Computed values

Q: What does ωB97M-V/SMD//B3LYP-D4 give for the Hf–O scission reaction between H₃PO₄ and a water-solvated hafnium silicate cluster (HfF₃-OSi(OH)₃) (3 additional explicit water molecules, 1 M etchant, alternative to the lowest pathway found, incoming group binds to the metal first) (remark: this method missed its lab check; the metal has fewer neighbors than in many solids, so may react far more easily than its film; the metal may hold too few waters; ωB97M-V's barriers on metals are below measured ones; forms with a further bridge, which can be much lower, were left out)?
A: The largest free energy barrier at 25 °C measured from the reactants or any preceding minimum is 35.8 kJ/mol.

Q: What does LC-ωPBE-D3(BJ)/SMD//B3LYP-D4 give for the aqueous Ti(OH)₃-OTi(OH)₃ + H₂O₂ reaction (Ti–O cleaved, etchant O–O bond preserved, TiO₂ cluster model) (microsolvated by 3 extra waters, 1 mol/L etchant, metal binds the entering ligand first) (remark: this method missed its lab check; the metal has fewer neighbors than in many solids, so may react far more easily than its film; the metal may hold too few waters; ωB97M-V's barriers on metals are below measured ones; forms with a further bridge, which can be much lower, were left out)?
A: The largest free energy barrier at 25 °C measured from the reactants or any preceding minimum is 43.7 kJ/mol and the lg(k/s⁻¹) per bond from Eyring theory at 25 °C and c(etchant) = 1 mol/L is 5.1.

Task: estimate the ωB97M-V/C-PCM//B3LYP-D4 result for the aqueous cleavage of the Sn-O bond of Sn(OH)3-OSn(OH)3 (a cluster model of SnO2) by OH⁻ (6 further explicit waters, etchant at 1 mol/L, hydrolysis) (remark: this method missed its lab check; the metal has fewer neighbors than in many solids, so may react far more easily than its film; the metal may hold too few waters; ωB97M-V's barriers on metals are below measured ones; forms with a further bridge, which can be much lower, were left out).
Answer: largest free energy barrier at 25 °C measured from the reactants or any preceding minimum 37.5 kJ/mol and lg(k/s⁻¹) per bond from Eyring theory at 25 °C and c(etchant) = 1 mol/L 6.2

Q: What does ωB97M-V/C-PCM//B3LYP-D4 give for the aqueous cleavage of the Si-C bond of Si(OH)₃-CH₂F (a cluster model of a low-k film, as made or after a plasma) by water (3 additional explicit water molecules, pure water, associative pathway, not the lowest one found) (remark: this method missed its lab check)?
A: The largest free energy barrier at 25 °C measured from the reactants or any preceding minimum is 181.7 kJ/mol.

Q: What does ωB97M-V/C-PCM//B3LYP-D4 give for the Ge-O bond-breaking step in wet etching of GeO₂ (modeled by the Ge(OGeH₃)₂(OH)-OGeH₃ cluster) by liquid water (3 additional explicit water molecules, pure water, associative pathway, not the lowest one found) (remark: this method missed its lab check)?
A: The largest free energy barrier at 25 °C measured from the reactants or any preceding minimum is 66.5 kJ/mol.

Q: What does LC-ωPBE-D3(BJ)/SMD//B3LYP-D4 give for the oxidative attack of H₂O₂ together with NH₃ on the Si–Si bond of the silicon model cluster SiF₃-SiH₃ in water (nonconcerted oxidation, 3 additional explicit H₂O, 1 M preformed etchant complex) (remark: this method missed its lab check; a deeper minimum may come first, from which it would be higher)?
A: The largest free energy barrier at 25 °C measured from the reactants or any preceding minimum is 56.0 kJ/mol and the per-bond log10 TST rate (rate in s⁻¹) for 1 M preassociated etchant at T = 25 °C is 3.0.

Task: estimate the r2SCAN-D4/SMD//B3LYP-D4 result for the aqueous cleavage of the Ti-O bond of Ti(OH)3-OTi(OH)3 (a cluster model of TiO2) by acid hydrolysis with H3O⁺ (4 further explicit waters, etchant at 1 mol/L, hydrolysis) (remark: this method missed its lab check; the metal has fewer neighbors than in many solids, so may react far more easily than its film; the metal may hold too few waters; ωB97M-V's barriers on metals are below measured ones; forms with a further bridge, which can be much lower, were left out).
Answer: largest free energy barrier at 25 °C measured from the reactants or any preceding minimum 55.1 kJ/mol and lg(k/s⁻¹) per bond from Eyring theory at 25 °C and c(etchant) = 1 mol/L 3.1

Q: What does ωB97M-V/SMD//B3LYP-D4 give for the cleavage of the Si–Ge bond by aqueous OH⁻ in the Si(OH)₃-Ge(GeH₃)₃ cluster model of SiGe (3 added explicit waters, c(etchant) = 1 mol/L, along the associative path) (remark: this method missed its lab check; ωB97M-V's barriers for Ge and SiGe are far above those from measured etch rates)?
A: The largest free energy barrier at 25 °C measured from the reactants or any preceding minimum is 52.4 kJ/mol, the lg(k/s⁻¹) per bond from Eyring theory at 25 °C and c(etchant) = 1 mol/L is 3.6 and the log10 of the dilute-limit bimolecular TST rate constant per bond in M⁻¹ s⁻¹ at 25 °C is 6.7.

Q: What does LC-ωPBE-D3(BJ)/SMD//B3LYP-D4 give for the aqueous oxidation of the Si-Si bond of Si(OH)3-Si(SiH3)2GeH3 (a cluster model of SiGe) by peracetic acid (3 further explicit waters, etchant at 1 mol/L, multistep oxidation) (remark: this method missed its lab check)?
A: The largest free energy barrier at 25 °C measured from the reactants or any preceding minimum is 83.5 kJ/mol and the lg(k/s⁻¹) per bond from Eyring theory at 25 °C and c(etchant) = 1 mol/L is -1.8.

Task: estimate the DLPNO-CCSD(T)/CBS//B3LYP-D4 plus ωB97M-V/SMD solvation result for the cleavage of the Si–N bond of the silicon nitride cluster model Si(NH₂)₃-NH₂ by H₃PO₄ in aqueous solution (no explicit water beyond the model, etchant concentration 1 mol·L⁻¹, secondary associative path (not the lowest found)) (remark: this method missed its lab check; ωB97M-V's Si-N barriers are far below those from measured etch rates).
Answer: largest free energy barrier at 25 °C measured from the reactants or any preceding minimum 36.1 kJ/mol

Task: estimate the r2SCAN-D4/SMD//B3LYP-D4 result for oxidation in aqueous solution of the Si-Si bond in Si(OH)-Si at a corner atom of a ten-silicon-atom cage capped with H, mimicking a (111) face, by H₂O₂ together with HF (nonconcerted oxidation, 3 additional explicit H₂O, 1 M preformed etchant complex) (remark: this method missed its lab check).
Answer: largest free energy barrier at 25 °C measured from the reactants or any preceding minimum 82.2 kJ/mol and per-bond log10 TST rate (rate in s⁻¹) for 1 M preassociated etchant at T = 25 °C -1.6

Q: What does LC-ωPBE-D3(BJ)/SMD//B3LYP-D4 give for Al–N bond cleavage in Al(NH₂)₂(NH₃)-NHAl(NH₂)₂(NH₃) (a cluster model of AlN) by F⁻ in aqueous solution (3 additional explicit water molecules, 1 M etchant, alternative to the lowest pathway found, incoming group binds to the metal first) (remark: this method missed its lab check; the metal has fewer neighbors than in many solids, so may react far more easily than its film; the metal may hold too few waters; ωB97M-V's barriers on metals are below measured ones; forms with a further bridge, which can be much lower, were left out)?
A: The largest free energy barrier at 25 °C measured from the reactants or any preceding minimum is 65.1 kJ/mol.

Task: estimate the r2SCAN-D4/SMD//B3LYP-D4 result for F⁻-induced Si–H bond scission in the SiGeSn model cluster Si(SiH₃)(SnH₃)(OH)–H in water (3 added explicit waters, c(etchant) = 1 mol/L, along the associative path) (remark: this method missed its lab check).
Answer: largest free energy barrier at 25 °C measured from the reactants or any preceding minimum 63.9 kJ/mol and lg(k/s⁻¹) per bond from Eyring theory at 25 °C and c(etchant) = 1 mol/L 1.6

Task: estimate the PBE0-D3(BJ)/SMD//B3LYP-D4 result for the Si–Si bond-breaking reaction between HF₂⁻ and SiH₂(OH)-Si(SiH₃)₂GeH₃, a cluster model for SiGe, in water (3 added explicit waters, c(etchant) = 1 mol/L, along the associative path) (remark: this method missed its lab check; rough, as its top isn't a saddle).
Answer: largest free energy barrier at 25 °C measured from the reactants or any preceding minimum 59.3 kJ/mol and lg(k/s⁻¹) per bond from Eyring theory at 25 °C and c(etchant) = 1 mol/L 2.4

Task: estimate the ωB97M-V/C-PCM//B3LYP-D4 result for Si–Ge oxidation by H₂O₂(aq) in SiGe modeled as the Si(GeH₃)(OH)₂-GeH₃ cluster (6 additional explicit water molecules, 1 M etchant, stepwise oxidation) (remark: this method missed its lab check; ωB97M-V's barriers for Ge and SiGe are far above those from measured etch rates).
Answer: largest free energy barrier at 25 °C measured from the reactants or any preceding minimum 90.8 kJ/mol and lg(k/s⁻¹) per bond from Eyring theory at 25 °C and c(etchant) = 1 mol/L -3.1